{"compound": "hydroxylated α-Al2O3(0001) surface (15.3 bridging OH nm⁻²)", "system": "reaction O-H* + FeCp2 → O-Fe(C5H5)* + CpH (first ligand exchange), 1.37 nm² supercell", "method": "r2SCAN+rVV10", "length of the new Fe-O bond in the product [Å]": 1.92}
{"compound": "decomposition of CH3CH2I* to C2H5* + I* over Rh(111) in the presence of coadsorbed cyclopentadienyl (Cp) at 1.9 nm⁻²", "system": "supercell area of 1.57 nm²", "method": "harmonic transition-state theory on r2SCAN+rVV10//rev-vdW-DF2", "remark": "the same calculation in rev-vdW-DF2 missed its lab check on clean surfaces' barriers; any barrier to entering the layer is left out; the slab's lower magnetic state isn't used", "log10 of the reaction probability per collision from the gas (300 °C, if the layer doesn't block it)": 0.0}
{"compound": "bare, unpassivated (100) TiN", "system": "adsorbed product of the step CoCp(CO)2 → Co(C5H5)(CO)* + CO*, at a coverage of 0.86/nm²", "method": "r2SCAN on r2SCAN+rVV10 geometries", "remark": "the product may have lower forms", "work function with the adsorbate [eV]": 3.65}
{"compound": "GdScO3 perovskite", "system": "biaxially strained (110) film, ε = +2%, Pnma structure, pseudocubic axes apc ≤ bpc", "method": "DFT-PBEsol", "remark": "the same calculation in PBEsol on the r2SCAN+rVV10 structure missed its lab check", "optical permittivity along a": 4.91, "optical permittivity along b": 4.91, "optical permittivity along c": 4.66}
{"compound": "a-InGaZnO (In:Ga:Zn = 3:1:1)", "system": "In atom (bonded to 6 O; 3.09 Å from the defect) at an O vacancy with one H 3.4 Å away (charge -1; as H on metal; the missing O was bonded to 2 In, 1 Ga and 1 Zn; the metals nearest to the vacant site are In at 1.9 Å, In at 1.9 Å, In at 2.5 Å, Zn at 2.5 Å and Ga at 3.3 Å)", "method": "DFT-r2SCAN", "remark": "not checked against measurements; a learned potential made the glass; metals trap two of the electrons, and in HSE06 such forms are almost never as stable as charge +1; without the cell's charged background, about 0.2 eV higher per unit of positive charge; with the core hole its sign may differ", "initial-state In 1s binding-energy shift (relative to its element's mean in the defect-free film) [eV]": -0.10, "initial-state In 1s binding-energy shift (relative to the same atom without the defect) [eV]": 0.10}
{"compound": "monoclinic O2Zr", "system": "N_O-N_O pair, charge +3, spin 1/2, on the O site with 3 Zr at a mean 2.09 Å and the O site with 3 Zr at a mean 2.09 Å, about C1 symmetry, nucleus: Zr with 5 O at 2.01 to 2.13 Å and 2 N at 2.30 to 2.36 Å, 2.3 Å from the atom with the most spin", "method": "DD-PBE0 on HSE06 geometries", "remark": "the isotropic part is numerically unsure by about 3 MHz; the isotropic part lacks core polarization", "isotropic ⁹¹Zr hyperfine coupling a [MHz]": 25.7}
{"compound": "a-InGaZnO4 model prepared by cooling at 270 K/ps", "system": "O atom (bonded to 1 In, 1 Ga and 1 Zn; 2.76 Å from the defect) at an O vacancy with one H 3.6 Å away (charge -1; as H on metal; the missing O was bonded to 2 In and 1 Ga; the metals nearest to the vacant site are Zn at 1.5 Å, In at 1.9 Å, Zn at 2.1 Å, Zn at 2.6 Å and Ga at 3.0 Å)", "method": "HSE06 on r2SCAN geometries", "remark": "such values missed their lab check; a learned potential made the glass; metals trap two of the electrons, and in HSE06 such forms are almost never as stable as charge +1; includes a lasting rearrangement of the glass", "quadrupole coupling C_Q of ¹⁷O [MHz]": 6.37}
{"compound": "MFM capacitor at 0 V (ferroelectric: Pca21 HfO2 (001), both electrodes: Ni-terminated NiSi2 (001))", "system": "idealized single-domain stack with sharp interfaces, film of 8 cation planes, its in-plane lattice imposed on NiSi2 (CaF2 prototype), polarization taken as the change from cubic fluorite", "method": "r2SCAN+rVV10", "remark": "not checked against measurements; the electrode is strained by up to 6.7%", "out-of-plane electric field in the film (negative if it opposes the polarization) [MV/cm]": 2.8}